Simulation summary

ZrHfBa2Si2O10 [P-1, #2]
functional: r²SCAN
remark: doubtful: the cell is unstable against strain in DFT
Voigt–Reuss–Hill shear modulus: 63.76 GPa
Hill-averaged Young's modulus: 151.8 GPa
Hill-averaged Poisson ratio: 0.190
longitudinal wave velocity of the polycrystalline aggregate: 5.386 km/s
transverse elastic wave velocity in the polycrystal: 3.331 km/s
ΘD (elastic): 456.7 K

In2Y2S [R-3m, #166], +2% equibiaxial strain in (0001)
functional: r²SCAN
remark: without LO-TO splitting
top zone-centre optical mode: 307 cm-1

ordered BeSe0.4Te0.6 [I-4m2, #119]
functional: PET-OMat-S (machine-learned potential)
Voigt–Reuss–Hill shear modulus: 42.89 GPa
Hill-averaged Young's modulus: 104.3 GPa
elastic constant C11: 125.2 GPa
elastic constant C12: 18.70 GPa
elastic constant C13: 40.20 GPa
elastic constant C33: 102.8 GPa

MoTi2Mg [P4/mmm, #123]
functional: GGA-PBEsol
remark: without LO-TO splitting
top zone-centre optical mode: 291 cm-1